First-principles data

Compound  Case  Theory  CQ(¹¹⁵In) [MHz]  Asymmetry parameter of the electric-field-gradient (EFG) tensor  Integrated spin magnetization in the atom's Voronoi volume [electrons]  net s-electron spin within the atom's projector augmented-wave sphere [electrons]  p-projected spin magnetization within the atom's PAW sphere [electrons]  d-projected spin magnetization within the atom's PAW sphere [electrons]
cubic indium sesquioxide  (Ga(In) + Mo(In)) complex, charge +2, spin 1/2, on the In site with 6 O at a mean 2.19 Å and the In site with 6 O at a mean 2.19 Å, about C1 symmetry, nucleus: In with 6 O at 2.12 to 2.29 Å, 3.38 Å from the atom with the most spin  HSE06  122  0.77  0.009  0.007  0.004  0.001